First-principles data

Ni (Fm-3m), (110) surface, 11.0 Å film / PBEsol / average DOS within approximately ±0.2 eV of the Fermi level: 1.814 states/eV per atom / degree of spin polarisation around EF: -79.28 % / maximum site-projected spin moment: 0.779 Bohr magnetons
orthorhombic NiSi (Pnma, no. 62), (1 1 0) face, film 5.6 angstroms in thickness / vdW-DF2 / average DOS within approximately ±0.2 eV of the Fermi level: 0.509 states/eV per atom